Computed values

r2SCAN+rVV10 run on CsAgIn2I8 [P-3] finished: computed least direct gap = 2.11 eV, computed band gap with spin-orbit coupling = 1.93 eV
DFT-HSE06 run on NaLiMgCl4 [Imma] finished: computed least direct gap = 6.56 eV, computed band gap with spin-orbit coupling = 6.53 eV
DFT-HSE06 run on AgCuBr4 [C2/c] finished: computed least direct gap = 1.09 eV
DFT-HSE06 run on Na3SF [Pnma] finished: computed least direct gap = 3.70 eV, computed band gap with spin-orbit coupling = 3.65 eV